Formula & Case & Functional & Remark & Minimum Cl–Zn bond distance to the substrate [angstrom] & Maximum Cl–Zn bond distance to the substrate [angstrom] & Height relative to the topmost heavy atom of the surface before adsorption [angstrom] \\
\hline
fluorinated wurtzite ZnO(0001), with 5.6 bridging F per nm² & Cl atom (bonded to 3 Zn of the surface) of reacted SiMe3Cl (split into C3H9FSi (with F from the slab, with no bond to the surface) and Cl (on Zn)), areal coverage of 0.92 per square nanometer & r2SCAN+rVV10 & the slab has an unscreened polarization field; other products may be lower & 2.51 & 2.54 & 0.6 \\